- tetragonal (P42/nmc) HfO2 with Nd on 12.5% of the cation sites and compensating vacancies on 3.12% of the O sites, stress-free, one quasi-random Hf28Nd4O62 cell: r2SCAN+rVV10 (remark: the tetragonal cell is distorted, and is tetragonal only on average) effective coordination number of Nd 7.6, mean bond length of Nd 2.397 Å, effective coordination number of Hf 6.7, mean bond length of Hf 2.141 Å, effective coordination number of O 3.4, mean bond length of O 2.158 Å
- rutile TiO2 with 2 Nd_Ti and 1 V_O per 12-f.u. cell, stress-free P1 structure, lowest-energy arrangement identified: r2SCAN+rVV10 (remark: not checked against measurements; the rutile cell is partly reconstructed; the rutile cell can't hold a distortion that may lower it) effective coordination number of Nd 6.5, largest displacement of Nd from its ideal site 0.89 Å, largest displacement of O from its ideal site 0.99 Å
- anatase TiO2 co-doped with 1 Nd substituting for Ti and 1 interstitial H per 8 formula units, stress-free P1 structure, lowest-energy arrangement identified: r2SCAN+rVV10 (remark: not checked against measurements) effective coordination number of Nd 5.7, largest displacement of Nd from its ideal site 0.14 Å, largest displacement of O from its ideal site 0.93 Å, mean bond length of H 0.976 Å, shortest bond of H 0.976 Å, effective coordination number of H 1